Calculations on orthorhombic ScMoN₃ in Ama2, #40 (+3% isotropic strain within the (100) plane) with HSE06 hybrid DFT yield a distance from N to its farthest first-shell neighbor of 1.928 Å and a strain along the (100) plane normal of -2.213 %.
With MACE-MPA-0 (machine-learned potential), we obtain for tetragonal Ba₃GaO₅ in I4/mcm, #140 a Voigt–Reuss–Hill shear modulus of 20.52 GPa, an E_Hill of 55.43 GPa, a C11 of 85.92 GPa, a C12 of 50.70 GPa, a C13 of 46.93 GPa and a C33 of 96.39 GPa.
With r2SCAN meta-GGA, we obtain for tetragonal TiZrSb in I4mm, #107 a crystal density of 7.072 g/cc, an average nearest-neighbor distance ⟨dNN⟩ of 2.963 Å, a unit-cell edge length a of 3.638 Å, a c lattice constant of 9.254 Å and a Zr-site bond length averaged over the 10 nearest neighbours of 3.030 Å.
Calculations on cubic Zr₃InN in Pm-3m, #221 with MACE-MPA-0 (machine-learned potential) yield an atomic volume of 18 A^3/atom.